| formula | symmetry | theory | a-axis plasma frequency [eV] | plasma energy along the b direction [eV] | ħω_p,c [eV] | intraband plasma frequency maximised over crystal directions [eV] |
|---|---|---|---|---|---|---|
| LiSn3Se4 | I4/mmm | r2SCAN+rVV10 | 3.83 | 3.83 | 2.53 | 3.83 |
| tetragonal In2SbSe | P4/mmm, No. 123 | r2SCAN+rVV10 | 5.88 | 5.88 | 5.78 | 5.88 |
| cubic BiPtSe | P213, No. 198 | r2SCAN+rVV10 | 3.46 | 3.46 | 3.46 | 3.46 |
| Pd3Bi2Te2 | C2/m | r2SCAN+rVV10 | 3.50 | 3.27 | 3.35 | 3.54 |
| cubic BaBi3 | Pm-3m, No. 221 | r2SCAN+rVV10 | 6.28 | 6.28 | 6.28 | 6.28 |
| rhombohedral Nb3C2 | R-3m, No. 166 | r2SCAN+rVV10 | 4.78 | 4.78 | 5.76 | 5.76 |
| tetragonal TlIn4 | I4/m, No. 87 | r2SCAN+rVV10 | 8.87 | 8.87 | 8.80 | 8.87 |
| trigonal Sc3Pt2 | P-3m1, No. 164 | r2SCAN+rVV10 | 3.84 | 3.84 | 4.15 | 4.15 |
| rhombohedral Th2Zn2Te | R-3m, No. 166 | r2SCAN+rVV10 | 1.73 | 1.73 | 2.10 | 2.10 |
| MgPd2 | Cmcm | r2SCAN+rVV10 | 5.47 | 5.03 | 4.63 | 5.47 |
| MoP2 | Cmc21 | r2SCAN+rVV10 | 2.06 | 1.83 | 2.40 | 2.40 |
| cubic CoIn4 | Im-3m, No. 229 | r2SCAN+rVV10 | 6.58 | 6.58 | 6.58 | 6.58 |
| triclinic Sb3SeS3 | P-1, No. 2 | r2SCAN+rVV10 | 4.15 | 1.56 | 0.95 | 4.15 |
| orthorhombic YTlSn | Cmcm, No. 63 | r2SCAN+rVV10 | 4.06 | 3.99 | 6.18 | 6.18 |
| MgTc | P4/nmm | r2SCAN+rVV10 | 5.13 | 5.13 | 1.67 | 5.13 |
| L12 AgAu3 | Pm-3m, No. 221 | r2SCAN+rVV10 | 8.48 | 8.48 | 8.48 | 8.48 |